Q: What does PBE0 give for monoclinic Na$_3$Sc$_2$(PO$_4$)$_3$ (C2/c, #15)?
A: The PBE0 band gap is 7.61 eV.